First-principles data

orthorhombic-phase (100) Hf0.5Zr0.5O2 on top of a-SiO2, Si atom (bonded to 1 H at 1.57 Å, 2 O at 1.61 to 1.67 Å and 1 Zr at 2.83 Å; bonded to the added H; 0.2 Å into the amorphous SiO2 from the interface) at an O vacancy with added H (charge -1; 0.3 Å into the amorphous SiO2 from the interface) in a stack | HSE06 ΔSCF (remark: atoms' shifts narrowly missed their lab check; one small model of the interface; the alloy is an ordered stand-in; atoms move off their sites; the frozen core made Si's shifts 12% too large in test molecules) | Si 2p XPS peak shift toward higher binding energy from the average position inside the amorphous SiO2 before the defect is introduced: -2.33 eV
ceria (cerium dioxide), Pd(i) center | HSE (remark: this charge state isn't settled) | nearest-neighbor Pd-O distance (charge state +6): 1.96 angstrom | nearest-neighbor Pd-O distance (charge state -2): 2.46 angstrom
amorphous multicomponent oxide with In, Ga and Zn cations in a mole ratio of 3:2:1, Ga atom (neighbours O at 1.81, 1.85, 1.98 and 2.30 Å; H at 1.66 Å; nearest metal In at 3.26 Å; 1.66 Å from the defect) at an O vacancy holding one H (charge -1; as H on metal; the missing O was bonded to 2 In, 1 Ga and 1 Zn; nearest metals Zn at 1.8 Å, Ga at 2.0 Å, In at 2.2 Å, In at 2.6 Å and In at 3.3 Å) | LAK ΔSCF on r2SCAN geometries (remark: not checked against measurements; a learned potential made the glass; it may ionize in a larger cell; metals trap two of the electrons, and in HSE06 such forms are almost never as stable as charge +1; includes a lasting rearrangement of the glass; without the cell's charged background, about 0.2 eV higher per unit of positive charge) | Ga 2p core-level shift (CLS) from the mean Ga binding energy in the pristine film: 0.20 eV
aqueous cleavage of the Si-Si bond of SiH(OSiH3)2-SiH3 (a cluster model of silicon's native oxide) by water (helped by NH3), 3 extra explicit H2O, [etchant] = 1 M, associative pathway | LC-ωPBE-D3(BJ)/SMD//B3LYP-D4 (remark: this method missed its lab check; the change with temperature is unreliable) | per-bond log10 TST rate (rate in s⁻¹) for 1 M etchant at T = 80 °C: 2.1